Calculated properties

formula, functional, remark, activation energy for Rh vacancy migration along [001] [eV], activation energy for Rh vacancy migration along [1-20] [eV], Rh self-interstitial migration energy along [001] [eV], Rh self-interstitial migration energy along [1-20] [eV]
Rh self-diffusion along the Σ5 (210)[001] symmetric tilt grain boundary in fcc Rh, DFT-PBEsol, the same calculation in r2SCAN missed its lab check, 1.02, 1.38, 0.84, 1.24